First-principles data

crystal  symmetry  theory  B_0 [GPa]
Ga3BP4  Pmm2  PET-OMAD-S (machine-learned potential)  93
Ta5Pt3  Cmmm  HSE06  248
Na2HfSO6  R-3  MACE-MPA-0 (machine-learned potential)  173
YZrBi  P4/nmm  PBEsol  82
RuPd3  Pm-3m  PBEsol  237
Rb4Li4TeSe3  I4mm  PET-OMat-S (machine-learned potential)  19
SrRhP  P-6m2  MACE-MPA-0 (machine-learned potential)  88
CoAl4  I4/m  PBEsol  122
InGaS2  P3m1  LDA  35
Zr2PdCu3In2  P-4m2  PBEsol  140
GaAlPSb  R3m  LDA  70
Ti4InSiC2  P-6m2  PBEsol  156
Al4Si3GeP4  Cm  HSE06  89
CuRh3  I4/mmm  PBEsol  261
PbSiS4  I-4  PET-OMAD-S (machine-learned potential)  15
Ni4In7Sn  P-43m  PBEsol  93
ZrAuCu  I4mm  SevenNet-0 (machine-learned potential)  153
TaZrMo2P4  Amm2  PET-OMat-S (machine-learned potential)  176
Li4CuNBrCl  Imm2  MACE-MPA-0+D3(BJ) (machine-learned potential)  36
ZrTi2VN4  R3m  PBEsol  295
LiIn2NbO6  R3  SevenNet-0+D3(BJ) (machine-learned potential)  84
Pb2BO3Br  P321  SevenNet-0 (machine-learned potential)  28
MgTaRu2  Fm-3m  PET-OMAD-S (machine-learned potential)  200
NdTeSe2O  P4/nmm  SevenNet-l3i5 (machine-learned potential)  59
Zr2Si2TeSe  P4mm  PBEsol  87
K2InBiI6  R-3  PET-MAD-S 1.6+D3(BJ) (machine-learned potential)  14
W2PtIr  Amm2  PBEsol  338
MgZrIrTl  F-43m  HSE06  141
Hf2WSe4Te2  P3m1  r2SCAN+rVV10  34
EuMg2Au  Cmcm  HSE06  38
Ti3Pt2PdCu2Al  Amm2  SevenNet-l3i5 (machine-learned potential)  144
Nb2CrMn  Fm-3m  r2SCAN  225